| crystal | case | method | remark | result |
|---|---|---|---|---|
| decomposition of adsorbed CH3C(N)NC to adsorbed CH3CN and adsorbed CN on Al/Co-terminated CoAl(110) | - | rev-vdW-DF2 | this method missed its lab check; the program warned about an electronic state | activation barrier relative to the adsorbed reactant 0.85 eV |
| SiHOC(CH3)(CHC(CH3)(O))* → acac* + SiH* on Co/Si-terminated CoSi(100) | acac: acetylacetonate | optB88-vdW//rev-vdW-DF2 | the same calculation in rev-vdW-DF2 missed its lab check; the barrier may be too low, as DFT didn't follow the whole path | activation barrier relative to the adsorbed reactant 1.03 eV |
| the reaction CH3NC* → CH3N* + C* on Mo(321) | - | optB88-vdW//rev-vdW-DF2 | the same calculation in rev-vdW-DF2 missed its lab check | activation barrier relative to the adsorbed reactant 0.80 eV |
| reaction Hacac* → acac* + H* on Ni/Si-terminated NiSi(111) | Hacac: acetylacetone (enol), acac: acetylacetonate | r²SCAN+rVV10//rev-vdW-DF2 | the same calculation in rev-vdW-DF2 missed its lab check | activation barrier relative to the adsorbed reactant 0.44 eV; transition-state energy referenced to the vapour-phase reactant -1.71 eV |
| Co(PF3)2* → Co(PF3)* + PF3* on Co(0001) | - | r²SCAN+rVV10//rev-vdW-DF2 | the same calculation in rev-vdW-DF2 missed its lab check; a bond is so stretched that an adsorbate may be little more than its pieces; a ligand is bound by another atom than usual; the saddle is mainly another motion than the bond's breaking; further bonds break past the saddle | activation barrier relative to the adsorbed reactant 0.14 eV |
| reaction CO2* → CO* + O* on Al/Ni-terminated NiAl(110) precovered with 8.5 CO per nm² | 0.94 nm² cell | RPBE//rev-vdW-DF2 | the surface itself rearranges; the reactant is unbound in this method, so this means little | activation barrier relative to the adsorbed reactant 1.78 eV |
| bond scission of adsorbed CHNH that gives CNH* and H* on copper (111) | - | RPBE//rev-vdW-DF2 | - | activation barrier relative to the adsorbed reactant 0.82 eV |
| bond scission of adsorbed RhO(CH2CHCH2) that gives Rh(CH2CHCH2)* and O* on rhodium (211) | - | rev-vdW-DF2 | this method missed its lab check | activation barrier relative to the adsorbed reactant 0.48 eV |
| the reaction SiI3CH2CHCH2* → SiI2CH2CHCH2* + I* on Si-terminated IrSi(011) (axes b < a < c) | - | RPBE//rev-vdW-DF2 | the reactant is unbound in this method, so this means little | activation barrier relative to the adsorbed reactant 0.53 eV |
| the reaction H2* → 2 H* on Si-terminated tetragonal MoSi2(112) precovered with 3.2 CH per nm² | 1.24 nm² cell | RPBE//rev-vdW-DF2 | the surface itself rearranges | activation barrier relative to the adsorbed reactant 0.66 eV; reverse activation energy relative to the separately adsorbed products 1.91 eV; transition-state energy referenced to the vapour-phase reactant 0.68 eV |
| reaction Ti(CH3CH(CH3)O)3(CH3C(CH3)O)* → Ti(CH3CH(CH3)O)3* + CH3C(CH3)O* on Si-terminated C54-TiSi2(111) | - | optB88-vdW//rev-vdW-DF2 | the same calculation in rev-vdW-DF2 missed its lab check | activation barrier relative to the adsorbed reactant 0.76 eV |
| reaction Ti(CH3CH(CH3)O)N* → Ti(CH3CH(CH3)O)* + N* on N/Ti-terminated TiN(100) | - | optB88-vdW//rev-vdW-DF2 | the same calculation in rev-vdW-DF2 missed its lab check | activation barrier relative to the adsorbed reactant 3.38 eV |
| the reaction CF3CCHC(CF2)O* → CF2CCHC(CF2)O* + F* on Al-terminated θ-CuAl2(001) | - | RPBE//rev-vdW-DF2 | the barrier may be far too high, as the path may not begin at the reactant's lowest pose | activation barrier relative to the adsorbed reactant 0.51 eV |
| elementary step SiCl3N(CH3)2* → SiCl2N(CH3)2* + Cl* on the Ni-terminated (100) surface of δ-Ni2Si (axes b < a < c) | - | optB88-vdW//rev-vdW-DF2 | the same calculation in rev-vdW-DF2 missed its lab check | activation barrier relative to the adsorbed reactant 0.37 eV; transition-state energy referenced to the vapour-phase reactant -1.14 eV |
| detachment of a C atom from a C6* chain to give CCCCC* + C* on Al3Ta(110) with Al termination | chain-C6: a chain of bare carbon atoms | RPBE//rev-vdW-DF2 | - | activation barrier relative to the adsorbed reactant 1.49 eV |
| the reaction CH3CH2C* → CH3CHC* + H* on Si-terminated TiSi(210) (axes b < c < a) | - | RPBE//rev-vdW-DF2 | - | activation barrier relative to the adsorbed reactant 0.62 eV |